Computed values

According to GFN1-xTB (tight binding), AlGaAs2 (P-4m2, #115) ((001)-plane biaxial strain: +1.6%) has a volume of 23.1 Å³/atom.